DFT results

near-interface P_In in an Al₂O₃/InP(001) stack with an In-terminated InP surface (interface 1 (Al₂O₃ on the upper cation-terminated (001) face of InP), 0.9 Å into InP, bonded to 2 O + 2 P) was studied in hybrid DFT (HSE06) (remark: one site in one model; a charge may be bound only by the small cell; this method missed its lab check), where its one third of the trace of the 115In hyperfine tensor A, atom with the most spin, charge state +1 equals 6008.6 MHz. Within hybrid DFT (HSE06), an O vacancy with 2 H atoms added near the interface between Al₂O₃ and cation-terminated In₀.₅Ga₀.₅As(001) (0.1 Å into In₀.₅Ga₀.₅As from interface 1 (cation-terminated top (001) face of In₀.₅Ga₀.₅As, in contact with Al₂O₃)) (remark: one site in one model; this method missed its lab check) is found to have a one third of the trace of the 115In hyperfine tensor A, atom with the most spin, charge state +1 of 3227.8 MHz. C_O with added H near the a-SiO₂/a-InGaZnO₄ interface (2.5 Å from interface 2 on the amorphous InGaZnO₄ side) was studied in hybrid DFT (HSE06) (remark: one site in one model; its depth differs with its charge; this method missed its lab check), where its one third of the trace of the 115In hyperfine tensor A, atom with the most spin, charge state 0 equals 6538.6 MHz.